compound & symmetry & theory & CBM effective mass [m_e] \\
\hline
2H-tungsten(IV) telluride & - & optB86b-vdW & 0.42 \\
orthorhombic AlGaSe$_{3}$ & Pmn2$_{1}$, no. 31 & PBEsol & 0.18 \\